Simulation summary

- MgPdAu6 (space group I4/mmm), (100) surface, 8.0 Å slab: DFT-HSE06 (remark: doubtful: it includes the strain energy of another functional's geometry) specific surface energy 1.12 J m⁻²
- CsInBiH (space group P3m1): AM05 Voigt–Reuss–Hill shear modulus 10.49 GPa, polycrystalline Young's modulus (Hill) 26.42 GPa, elastic constant C11 45.61 GPa, elastic constant C12 16.59 GPa, elastic constant C13 8.86 GPa, elastic constant C33 20.66 GPa
- rock salt scandium arsenide, (001) surface, 10.8 Å slab: DFT-r2SCAN average nearest-neighbor distance 2.696 angstrom, film thickness t from the outermost nuclear positions 8.388 angstrom, closest atom–atom distance 2.651 angstrom
- LaYRu2Zn (space group Imm2), Y_Zn^0, vs. pure elements, 30 atoms/cell: MACE-MPA-0 (machine-learned potential) defect formation enthalpy ΔHf 0.32 eV
- VCo4Ga3 (space group I4/mmm), (100) surface, 6.0 Å slab: DFT-r2SCAN (remark: doubtful) magnetic moment 0.30 Bohr magnetons per atom
- BaCa2MgSe4 (space group Cmcm), I_Se (next to 2 Mg), with 12.5% iodine: WC (remark: doubtful) M_tot per cell 0.001 μ_B, maximum local spin moment 0.000 μ_B
- MgMn2O8 (space group P-3m1), free-standing 2D crystal, 3L: DFT (LDA) conduction band minimum below the vacuum level 7.00 eV
- Sn3SiAs4S4 (space group P1): PBE0-1/3 calculated bandgap 2.67 eV
- K2NiF4-type C2S (space group I4/mmm), H_O (next to 2 Si), on 1 of 20 sublattice sites: DFT-HSE06 substitution energy 6.88 eV
- InSbTe2 (space group R-3m), (10-10) surface, 6.4 Å slab: WC VBM depth below vacuum 4.54 eV
- Cd5ZnS3Te3 (space group Cm), Ga_Cd (site 2 of 5), on 1 of 15 sublattice sites: DFT-HSE06 (remark: doubtful) substitution energy 1.38 eV
- CsAcSSe (space group R3m), (11-20) surface, 6.7 Å slab: sX-LDA calculated direct gap Eg,dir 2.290 eV
- Rb2TeO4 (space group I4/mmm): DFT-HSE06 calculated widest gap in the density of states around EF 2.973 eV, calculated energy of the lowest unoccupied state relative to the highest occupied state 2.973 eV
- YZrAs (space group I4/mmm), (100) surface, 4.0 Å slab: DFT-r2SCAN specific surface energy 1.46 J m⁻²
- D03 triiron silicide, Mo_Fe (next to 4 Fe and 4 Si), with 16.7% molybdenum: DFT (LDA) density of electronic states g(E) within roughly 0.4 eV on either side of the Fermi level 1.053 states/eV per atom, spin polarisation near the Fermi level -1.43 %, M_tot per cell 6.269 μ_B, maximum local spin moment 2.043 μ_B
- AlSiO3 (space group P-31m), (10-10) surface, 16.4 Å film: r2SCAN+D4 specific surface energy 1.72 J m⁻²